{"formula": "RbAlPH", "sg": "P6₃mc, #186", "case": "(0001) biaxial strain, ε = -3%", "xc": "PET-OMAD-S (machine-learned potential)", "energy relative to the unstrained cell [meV/atom]": 12.59, "mean in-plane stress, positive in tension [GPa]": -3.181}
{"formula": "GaAl4AsSb4", "sg": "R3m", "case": "-1.5% biaxial strain in the (0001) plane", "xc": "PBEsol", "energy relative to the unstrained cell [meV/atom]": 4.685, "mean in-plane stress, positive in tension [GPa]": -1.831}
{"formula": "Cu", "sg": "Fm-3m", "case": "+1% uniaxial strain along [110]", "xc": "PET-OMat-S (machine-learned potential)", "energy relative to the unstrained cell [meV/atom]": 0.477, "uniaxial stress, positive in tension [GPa]": 1.252}
{"formula": "CaLaPd2As2", "sg": "P-3m1", "case": "+2.4% uniaxial strain along [11-20]", "xc": "HSE12s+SOC", "remark": "doubtful", "energy relative to the unstrained cell [meV/atom]": 4.157}